At the rev-vdW-DF2 level, CH$_{3}$CHI/Ru(0001) precovered with p-cymene at a density of 0.6 nm⁻² (1.59 nm² cell, cymene: p-cymene) (remark: this method missed its lab check on clean surfaces; the clean surface's cell may differ in width) shows a coverage-induced change in adsorption energy from the clean surface (positive if weaker) of 0.07 eV. According to RPBE//rev-vdW-DF2, Al(CH$_{3}$)$_{3}$ on Mo(321) with 3.0 preadsorbed (CH$_{3}$)$_{3}$CN per nm² (supercell area of 1.67 nm²) (remark: the same calculation in rev-vdW-DF2 missed its lab check on clean surfaces; it may split as it lands; an adsorbed state may be short-lived; the layer has a lower arrangement that the search missed; the search may have missed a lower arrangement of the layer; the clean surface's cell may differ in width) has a coverage-induced change in adsorption energy from the clean surface (positive if weaker) of 1.85 eV.